Task: estimate the revPBE0 result for Ba2SSe (R-3m) (on the lattice of Pb2SSe).
Answer: computed E_g^dir 3.272 eV

Q: What does PET-OMAD-S (machine-learned potential) give for AlInAsSb (R3m)?
A: The mean atomic volume is 28.6 Å³/atom.